Simulation summary

TaP in I41md, +1.6% biaxial strain in the (001) plane | LDA | lowest zone-centre optic mode frequency (negative when imaginary) 142.4 1/cm
cubic MnIrCoGe in No. 216, under an applied pressure of 3 GPa | HSE06 | lowest zone-centre optic mode frequency (negative when imaginary) 180.2 1/cm
tetragonal ScV3Ru4 in No. 123 | MACE-MPA-0 (machine-learned potential) | lowest zone-centre optic mode frequency (negative when imaginary) 96.56 1/cm
tetragonal ordered Cd0.25Zn0.75S in No. 115 | HSE06 | lowest zone-centre optic mode frequency (negative when imaginary) 58.62 1/cm
TaNbMoAu in F-43m | MACE-MPA-0 (machine-learned potential) | lowest zone-centre optic mode frequency (negative when imaginary) 123.4 1/cm
orthorhombic Cs2VI3F in No. 71 | PBEsol | lowest zone-centre optic mode frequency (negative when imaginary) 25.58 1/cm
AgAuS2 in C2/m | r2SCAN+D3(BJ) | lowest zone-centre optic mode frequency (negative when imaginary) 41.09 1/cm
tetragonal SrPdAuSi2 in No. 119, -1.2% [110] uniaxial strain | PBEsol | lowest zone-centre optic mode frequency (negative when imaginary) 64.22 1/cm
LiCo2Si in Fm-3m | PBEsol | lowest zone-centre optic mode frequency (negative when imaginary) 259.3 1/cm
Na2O in Pnma | PBEsol | lowest zone-centre optic mode frequency (negative when imaginary) 90.17 1/cm | isotropic average of the lattice thermal conductivity tensor at 300 K 1.743 W/(m K) | mean phonon thermal conductivity κph at 300 K, excluding phonon-isotope scattering 1.744 W/(m K)
monoclinic KSnFI2 in No. 11, (001) in-plane biaxial strain of +3%, no out-of-plane cell relaxation | SevenNet-l3i5+D3(BJ) (machine-learned potential) (remark: doubtful: it relaxed to a cell whose proportions differ from the given one's by over 8%) | lowest zone-centre optic mode frequency (negative when imaginary) 30.59 1/cm
ZrMoN in P4/nmm, at 12 GPa | PBEsol | lowest zone-centre optic mode frequency (negative when imaginary) 140.0 1/cm
w-BN in P63mc, -4.5% uniaxial strain along [11-20] | PBEsol | lowest zone-centre optic mode frequency (negative when imaginary) 468.2 1/cm | isotropic average of the lattice thermal conductivity tensor at 300 K 859.6 W/(m K) | 300 K lattice thermal conductivity (LTC) transverse to the c axis 894.5 W/(m K) | phonon thermal conductivity along the c-axis at 300 K 789.9 W/(m K) | mean phonon thermal conductivity κph at 300 K, excluding phonon-isotope scattering 1568 W/(m K) [observed: unstrained BN (cubic, F-43m): thermal conductivity 6 W/(cm K) (300 K); unstrained BN (hexagonal): thermal conductivity 3.9 W/(cm K) (polycrystal, in the basal plane, 298 K, compression-annealed pyrolytic, 2.18 g/cm3, 2 deg mosaic spread, steady-state heat flow); unstrained BN (hexagonal, P63/mmc): thermal conductivity 1.7 W/(m K) (polycrystal, along c, 298 K, pyrolytic BN, textured)]
trigonal AlGa3S4F4 in No. 156 | PET-MAD-S 1.6+D3(BJ) (machine-learned potential) | lowest zone-centre optic mode frequency (negative when imaginary) 70.80 1/cm
Y6BiO12 in R-3, -0.8% uniaxial strain along [0001] | PBEsol | lowest zone-centre optic mode frequency (negative when imaginary) 125.2 1/cm
tetragonal NiCuIn4 in No. 123, lattice parameters set to NiAuIn4 values | SevenNet-0 (machine-learned potential) | lowest zone-centre optic mode frequency (negative when imaginary) 46.90 1/cm
PtTe in R-3m, +1.2% uniaxial strain along [1-100] | rev-vdW-DF2 | lowest zone-centre optic mode frequency (negative when imaginary) 86.50 1/cm
monoclinic titanium dioxide in No. 12, lattice parameters set to ZrO2 values | PBEsol | lowest zone-centre optic mode frequency (negative when imaginary) -297.8 1/cm | average high-frequency dielectric constant 6.219 | direction-averaged n(0) 2.494 [observed: unstrained TiO2 (phase not stated): refractive index 2.9 (at 488 nm, 298 K); unstrained TiO2 (rutile, P42/mnm): electronic permittivity 7 (single crystal, direction not clearly stated)]
hexagonal BaPt in No. 194 | SG4 | lowest zone-centre optic mode frequency (negative when imaginary) 54.05 1/cm
scheelite strontium tungstate in No. 88, +1.5% [110] uniaxial strain | PBEsol | lowest zone-centre optic mode frequency (negative when imaginary) 70.36 1/cm | average high-frequency dielectric constant 3.614 | direction-averaged n(0) 1.901 [observed: unstrained SrWO4 (scheelite, I41/a): refractive index 1.8696 (at 546.1 nm, in the basal plane)]
AgTeF6 in Fm-3m, +0.8% biaxial strain in the (111) plane | HSE06 | lowest zone-centre optic mode frequency (negative when imaginary) 34.72 1/cm
tetragonal yttrium oxybromide in No. 129 | r2SCAN | lowest zone-centre optic mode frequency (negative when imaginary) 65.87 1/cm | average high-frequency dielectric constant 3.780 | direction-averaged n(0) 1.944 | birefringence Δn (ne − no) -0.168
cubic MgScIrRh in No. 216 | SevenNet-l3i5 (machine-learned potential) | lowest zone-centre optic mode frequency (negative when imaginary) 129.2 1/cm
trigonal InAl2N3 in No. 164, under an applied pressure of 1.5 GPa | r2SCAN | lowest zone-centre optic mode frequency (negative when imaginary) 162.1 1/cm | isotropic average of the lattice thermal conductivity tensor at 300 K 16.30 W/(m K) | 300 K lattice thermal conductivity (LTC) transverse to the c axis 17.18 W/(m K) | phonon thermal conductivity along the c-axis at 300 K 14.54 W/(m K) | mean phonon thermal conductivity κph at 300 K, excluding phonon-isotope scattering 16.32 W/(m K)
hexagonal CaCo3SnGe in No. 187, lattice parameters set to CaRh3SnGe values | r2SCAN (remark: doubtful) | lowest zone-centre optic mode frequency (negative when imaginary) 75.39 1/cm
Y3InN in Pm-3m, +1.5% biaxial strain in the (001) plane | HSE06 | lowest zone-centre optic mode frequency (negative when imaginary) 108.4 1/cm
TiWVC3 in P3m1 | SevenNet-l3i5 (machine-learned potential) | lowest zone-centre optic mode frequency (negative when imaginary) 102.3 1/cm
monoclinic In2Ga4AsP3Sb2 in No. 5 | r2SCAN | lowest zone-centre optic mode frequency (negative when imaginary) 48.83 1/cm
SrPdSb in P-6m2, +3% uniaxial strain along [1-100], other dimensions held | PET-OMAD-S (machine-learned potential) | lowest zone-centre optic mode frequency (negative when imaginary) 75.72 1/cm
CaHgF4 in P4/mmm | SevenNet-0 (machine-learned potential) | lowest zone-centre optic mode frequency (negative when imaginary) 33.35 1/cm
orthorhombic TaVGe in No. 74 | r2SCAN | lowest zone-centre optic mode frequency (negative when imaginary) 107.3 1/cm
NbRu2Pt in P4/mmm, +2.25% shear strain between [100] and [001] | r2SCAN | lowest zone-centre optic mode frequency (negative when imaginary) 119.6 1/cm